DFT results

[RPBE] one Ru adatom on Ru(0001) with substitutional Mo at x = 0.25 in the first atomic layer (remark: not checked against measurements; the added element's arrangement is assumed): ΔE_hop, easy direction = 0.610 eV
[r2SCAN+rVV10] a single Mo adatom on one layer of pseudomorphic Co on Cu(111) (remark: not checked against measurements; the added element's arrangement is assumed): ΔE_hop, easy direction = 0.333 eV